DFT results

With transition-state theory on r²SCAN+rVV10, we obtain for a single Fe adatom at a close-packed step of Ag(100) (remark: this method missed its lab check on barriers; the adatom is metastable, as it's lower once it enters or rearranges the surface) a hopping rate per path for step descent at 25 °C of 0.026 s⁻¹, a hopping rate per path for step descent at 100 °C of 19 s⁻¹, a hopping rate per path for step descent at 250 °C of 34000 s⁻¹ and a hopping rate per path for step descent at 400 °C of 2.2e+06 s⁻¹.
With transition-state theory on r²SCAN+rVV10, we obtain for a single W atom adsorbed at the B step edge (triangular microfacet) of Cu(111) (remark: this method missed its lab check on barriers; the adatom is metastable, as it's lower once it enters or rearranges the surface; functionals disagree on its spin) a hopping rate per path for step descent at 25 °C of 0.90 s⁻¹, a hopping rate per path for step descent at 100 °C of 260 s⁻¹, a hopping rate per path for step descent at 250 °C of 160000 s⁻¹ and a hopping rate per path for step descent at 400 °C of 5.8e+06 s⁻¹.
Calculations on a single Cr adatom at a close-packed step of Al(100) with transition-state theory on r²SCAN+rVV10 (remark: this method missed its lab check on barriers) yield a hopping rate per path for step descent at 25 °C of 0.00087 s⁻¹, a hopping rate per path for step descent at 100 °C of 1.3 s⁻¹, a hopping rate per path for step descent at 250 °C of 5300 s⁻¹ and a hopping rate per path for step descent at 400 °C of 540000 s⁻¹.